Simulation summary

Crystal	Case	Theory	Remark	Initial-state contribution to the O 1s binding energy shift from the average over O atoms in the defect-free film [eV]	Defect-induced initial-state shift in the O 1s binding energy of the same atom [eV]
a-InGaZnO (In:Ga:Zn = 2:1:1)	O atom (bonded to 1 In, 1 Ga and 1 Zn; 3.44 Å from the defect) at interstitial H (charge +1; as a hydroxyl; nearest metals Zn at 2.6 Å, In at 2.7 Å, In at 3.0 Å, In at 3.0 Å and In at 3.0 Å)	DFT-r2SCAN	not checked against measurements; a learned potential made the glass; includes a lasting rearrangement of the glass; without the cell's charged background, about 0.2 eV higher per unit of positive charge; with the core hole its sign may differ	-0.01	0.33
a-InGaZnO (In:Ga:Zn = 2:3:1)	O atom (bonded to 3 Ga; 2.45 Å from the defect) at an O vacancy (charge 0; the missing O was bonded to 2 Ga and 1 Zn; nearest metals Ga at 0.9 Å, Ga at 2.0 Å, Zn at 2.2 Å, Zn at 2.9 Å and Ga at 3.2 Å)	DFT-r2SCAN	not checked against measurements; a learned potential made the glass; includes a lasting rearrangement of the glass; with the core hole its sign may differ	0.67	-0.07
amorphous gallium-zinc oxide (1:5 Ga:Zn)	O atom (bonded to 4 Zn; 2.58 Å from the defect) at interstitial H (charge -1; as H on metal; nearest metals Zn at 1.8 Å, Zn at 1.8 Å, Zn at 2.6 Å, Zn at 2.8 Å and Zn at 2.8 Å)	DFT-r2SCAN	not checked against measurements; a learned potential made the glass; usually not the lowest form at this charge; without the cell's charged background, about 0.2 eV higher per unit of positive charge; with the core hole its sign may differ	-0.13	-0.33
amorphous In-Ga-Zn oxide (In:Ga:Zn = 3:1:1)	O atom (bonded to 4 In; 2.86 Å from the defect) at interstitial H (charge +1; as a hydroxyl; nearest metals In at 2.3 Å, In at 2.6 Å, In at 2.7 Å, In at 2.9 Å and In at 3.3 Å)	DFT-r2SCAN	not checked against measurements; a learned potential made the glass; includes a lasting rearrangement of the glass; without the cell's charged background, about 0.2 eV higher per unit of positive charge; with the core hole its sign may differ	-0.41	-0.39
amorphous In-Ga-Zn oxide (In:Ga:Zn = 4:1:1)	O atom (bonded to 1 In, 1 Ga and 1 Zn; 3.87 Å from the defect) at interstitial H (charge -1; as a hydroxyl; nearest metals Zn at 2.4 Å, In at 2.7 Å, In at 3.1 Å, Ga at 3.1 Å and Ga at 3.2 Å)	DFT-r2SCAN	not checked against measurements; a learned potential made the glass; it may ionize in a larger cell; metals trap two of the electrons, and in HSE06 such forms are almost never as stable as charge +1; includes a lasting rearrangement of the glass; without the cell's charged background, about 0.2 eV higher per unit of positive charge; with the core hole its sign may differ	0.23	0.12
a-InGaZnO (In:Ga:Zn = 4:2:3)	O atom (bonded to 1 Ga and 2 Zn; 3.49 Å from the defect) at an O vacancy (charge 0; the missing O was bonded to 1 In, 1 Ga and 1 Zn; nearest metals Ga at 1.7 Å, Zn at 1.9 Å, In at 2.4 Å, Zn at 3.0 Å and Zn at 3.5 Å)	DFT-r2SCAN	not checked against measurements; a learned potential made the glass; with the core hole its sign may differ	-0.98	-0.03
amorphous gallium-zinc oxide (5:1 Ga:Zn)	O atom (of a hydroxyl; neighbours Ga at 1.88 Å (which has 4 O), Ga at 1.91 Å (5 O); H at 0.997 Å; 1.0 Å from the defect) at interstitial H (charge +1; as a hydroxyl; nearest metals Ga at 2.5 Å, Ga at 2.6 Å, Ga at 2.6 Å, Ga at 2.7 Å and Ga at 3.3 Å)	DFT-r2SCAN	not checked against measurements; a learned potential made the glass; includes a lasting rearrangement of the glass; without the cell's charged background, about 0.2 eV higher per unit of positive charge; with the core hole its sign may differ	0.45	0.33
amorphous indium-zinc oxide (5:1 In:Zn)	O atom (bonded to 3 In and 1 Zn; 3.06 Å from the defect) at an O vacancy (charge 0; the missing O was bonded to 2 In and 1 Zn; nearest metals In at 1.2 Å, In at 2.1 Å, Zn at 2.2 Å, Zn at 3.1 Å and In at 3.4 Å)	DFT-r2SCAN	not checked against measurements; a learned potential made the glass; with the core hole its sign may differ	0.50	0.15
amorphous indium-gallium oxide (3:1 In:Ga)	O atom (bonded to 3 In and 1 Ga; 2.66 Å from the defect) at interstitial H (charge +1; as a hydroxyl; nearest metals Ga at 2.2 Å, In at 2.6 Å, In at 2.6 Å, In at 2.7 Å and In at 2.7 Å)	DFT-r2SCAN	not checked against measurements; a learned potential made the glass; without the cell's charged background, about 0.2 eV higher per unit of positive charge; with the core hole its sign may differ	0.43	0.13
a-InGaZnO (In:Ga:Zn = 5:1:6)	O atom (neighbours Zn at 1.88 Å (which has 3 O), In at 2.06 Å (4 O), In at 2.12 Å (5 O); 2.43 Å from the defect) at an O vacancy (charge +2; the missing O was bonded to 3 In and 1 Ga; nearest metals In at 2.4 Å, In at 2.5 Å, Ga at 2.6 Å, In at 2.8 Å and Zn at 3.4 Å)	DFT-r2SCAN	not checked against measurements; a learned potential made the glass; without the cell's charged background, about 0.2 eV higher per unit of positive charge; with the core hole its sign may differ	0.28	0.68
amorphous In-Zn oxide (In:Zn = 2:1)	O atom (bonded to 3 In and 1 Zn; 3.15 Å from the defect) at an O vacancy holding one H (charge -1; as H on metal; the missing O was bonded to 2 In and 2 Zn; nearest metals Zn at 1.8 Å, In at 1.8 Å, Zn at 2.3 Å, In at 2.3 Å and Zn at 3.3 Å)	DFT-r2SCAN	not checked against measurements; a learned potential made the glass; the structure isn't a minimum in HSE06; it may ionize in a larger cell; metals trap two of the electrons, and in HSE06 such forms are almost never as stable as charge +1; without the cell's charged background, about 0.2 eV higher per unit of positive charge; with the core hole its sign may differ	0.04	0.26
a-InGaZnO (In:Ga:Zn = 2:1:2)	O atom (bonded to 4 In; 3.37 Å from the defect) at an O vacancy (charge +2; the missing O was bonded to 3 In; nearest metals In at 2.3 Å, In at 2.4 Å, In at 2.5 Å, Zn at 3.2 Å and In at 3.4 Å)	DFT-r2SCAN	not checked against measurements; a learned potential made the glass; includes a lasting rearrangement of the glass; without the cell's charged background, about 0.2 eV higher per unit of positive charge; with the core hole its sign may differ	0.52	0.07